r²SCAN+rVV10 with HSE06 band edges run on orthorhombic AuSn4(010) on a tetragonal BaTe2(112) substrate (remark: this method failed a lab check: a barrier's change between two metals on one substrate) finished: electron barrier height = 0.74 eV, hole barrier height = 0.34 eV
r²SCAN with HSE06 band edges run on MoAl5 on 4H-SiC(000-1) (remark: this method failed its lab check) finished: electron barrier height = 2.15 eV, hole barrier height = 0.99 eV